compound	space group	system	method	result
Ag₄MgY₃	P4/mmm, tetragonal	neutral Ag monovacancy, 32-atom simulation cell	DFT (LDA)	density of electronic states g(E) within roughly 0.4 eV on either side of the Fermi level 0.794 states/eV per atom
BiCu₂SbSr₂	C2/m, monoclinic	-	DFT (PBEsol)	density of electronic states g(E) within roughly 0.4 eV on either side of the Fermi level 0.256 states/eV per atom; Hill shear modulus 33.27 GPa; E_VRH 81.84 GPa; maximum zone-centre vibrational frequency of the computational cell 191.7 cm^-1; mixing energy relative to SrCuBi and SrCuSb in the P63/mmc structure 1.218 meV/atom; Hill-averaged Poisson ratio 0.230
La₈Sb₅Te	I4̄, tetragonal	neutral Sb monovacancy (site 1 of 2), 28-atom simulation cell	r²SCAN+D3(BJ)	density of electronic states g(E) within roughly 0.4 eV on either side of the Fermi level 0.963 states/eV per atom
cubic perovskite BaMoO₃	-	K dopant on a Ba site, 25% K doping	DFT (LDA)	density of electronic states g(E) within roughly 0.4 eV on either side of the Fermi level 0.342 states/eV per atom
Al₁₂CoMn	Amm2, orthorhombic	neutral Al monovacancy (next to 10 Al and 1 Mn), 42-atom simulation cell	DFT (r2SCAN)	density of electronic states g(E) within roughly 0.4 eV on either side of the Fermi level 0.302 states/eV per atom
La₂Sb₂Y	P4/mbm, tetragonal	neutral Sb monovacancy, 30-atom simulation cell	DFT (r2SCAN)	density of electronic states g(E) within roughly 0.4 eV on either side of the Fermi level 0.952 states/eV per atom
Pt2B	P63/mmc	Hf substituting for Pt, 6.25% Hf	BEEF-vdW	density of electronic states g(E) within roughly 0.4 eV on either side of the Fermi level 0.388 states/eV per atom
Mo₅NbTi	Fmm2, orthorhombic	Cr dopant on a Mo site (site 4 of 5), 20% Cr doping	DFT (r2SCAN)	density of electronic states g(E) within roughly 0.4 eV on either side of the Fermi level 0.818 states/eV per atom
Pt₃V₂	I4/mmm, tetragonal	-	HSE12s	density of electronic states g(E) within roughly 0.4 eV on either side of the Fermi level 0.521 states/eV per atom
CMg₂Sc₆	Fm3̄m, cubic	-	AM05	density of electronic states g(E) within roughly 0.4 eV on either side of the Fermi level 1.159 states/eV per atom
S₃SeSnTi	Imm2, orthorhombic	As dopant on a Se site, on 1 of 6 sublattice sites	HISS	density of electronic states g(E) within roughly 0.4 eV on either side of the Fermi level 0.126 states/eV per atom
AsRhTi	P31m, trigonal	neutral Rh monovacancy, 27-atom simulation cell	DFT (PBEsol)	density of electronic states g(E) within roughly 0.4 eV on either side of the Fermi level 0.774 states/eV per atom
Ti3TaC	C2/m	neutral Ti vacancy (13-fold site), 30-atom cell	r²SCAN+SOC	density of electronic states g(E) within roughly 0.4 eV on either side of the Fermi level 0.872 states/eV per atom
In₅PtY₃	P31m, trigonal	Zn dopant on an In site (9-fold site), on 1 of 15 sublattice sites	HSE12s	density of electronic states g(E) within roughly 0.4 eV on either side of the Fermi level 0.266 states/eV per atom
FePRe	Pnma, orthorhombic	-	DFT (r2SCAN)	density of electronic states g(E) within roughly 0.4 eV on either side of the Fermi level 0.469 states/eV per atom
Ba₃CaNi	R3̄m, rhombohedral	-	vdW-DF3-opt1	density of electronic states g(E) within roughly 0.4 eV on either side of the Fermi level 0.891 states/eV per atom